Simulation summary

Calculations on a Ga atom (bonded to 4 O; 3.56 Å from the defect) at an O vacancy with one H 2.4 Å away (charge -1; as H on metal; the missing O was bonded to 1 Ga and 2 Zn; the metals nearest to the vacant site are Zn at 1.5 Å, Ga at 1.6 Å, Zn at 1.6 Å, Zn at 3.5 Å and Ga at 3.6 Å) in InGaZnO₄ in a low-density amorphous state at 5.24 g/cm³ with LAK on r2SCAN geometries (remark: such values missed their lab check; a learned potential made the glass; metals trap two of the electrons, and in HSE06 such forms are almost never as stable as charge +1) yield a ⁷¹Ga quadrupole coupling C_Q (eQV_zz/h) of 20.0 MHz.